{"formula": "Zr₂SSe₂Te", "sg": "Cm", "xc": "HSE06+D3(BJ)", "ΔH_f [eV per atom]": -1.48}
{"formula": "Sc6Bi3SbTe2", "sg": "C2", "xc": "PET-OMat-S (machine-learned potential)", "K_0 [GPa]": 58}
{"formula": "KIn₃Br₄", "sg": "Cmmm", "xc": "DFT-r2SCAN", "remark": "doubtful", "electron effective mass [m0]": 0.33}
{"formula": "half-Heusler TiRhSb", "xc": "DFT-r2SCAN", "ρ_calc [g/cm3]": 7.947, "nearest-neighbor distance averaged over all atoms [Å]": 2.645, "lattice parameter along the a axis [Å]": 6.107, "average Sb-site bond length (4 nearest neighbors) [Å]": 2.645, "experiment": "a = 6.088 Å (MgAgAs type)"}
{"formula": "ZrIr₅P", "sg": "P4/mmm", "xc": "WC", "density of electronic states g(E) within roughly 0.2 eV on either side of the Fermi level [states/eV per atom]": 0.498}
{"formula": "Sc₂In₃GaN₆", "sg": "C2/m", "xc": "vdW-DF-cx", "remark": "doubtful: it includes the strain energy of another functional's geometry", "ΔH_f [eV per atom]": -0.65}
{"formula": "CdLu3N", "sg": "Pm-3m", "xc": "DFT-PBEsol", "ΔH_f [eV per atom]": -0.93}
{"formula": "Cd3Zn2STe4", "sg": "R3m", "xc": "DFT-HSE06", "computed VBM–CBM gap [eV]": 1.23}
{"formula": "CoPtF₆", "sg": "R-3", "case": "+1.6% equibiaxial strain in (10-10)", "xc": "r2SCAN+rVV10", "largest local spin magnetic moment μ_spin [μ_B]": 2.702}
{"formula": "NiGe2", "sg": "Fm-3m", "case": "on the lattice of NiSi2", "xc": "rSCAN", "computed VBM–CBM gap [eV]": 0.00}
{"formula": "B8 AlAs", "xc": "DFT (LDA)", "lowest optical-branch frequency at the BZ center (negative for an imaginary mode) [1/cm]": 158.9}
{"formula": "VNO₂F₆", "sg": "Cmmm", "case": "at 2 GPa", "xc": "DSH", "computed VBM–CBM gap [eV]": 7.98}
{"formula": "Nb₂AgC", "sg": "P6₃/mmc", "xc": "DFT-r2SCAN", "mean atomic volume [Å3/atom]": 15.2}
{"formula": "Ba2CdB2O6", "sg": "C2/m", "xc": "DFT-PBEsol", "remark": "without LO-TO splitting", "highest-frequency Γ mode without LO–TO splitting [1/cm]": 1219}
{"formula": "PbGeSi₄", "sg": "P3m1", "xc": "DFT-HSE06", "lowest optical-branch frequency at the BZ center (negative for an imaginary mode) [1/cm]": 30.55}
{"formula": "TiVW₆", "sg": "P4/mmm", "xc": "WC", "remark": "doubtful: the average over energy may be far from the value at the Fermi level itself, and can even change the other way", "density of electronic states g(E) within roughly 0.2 eV on either side of the Fermi level [states/eV per atom]": 0.561}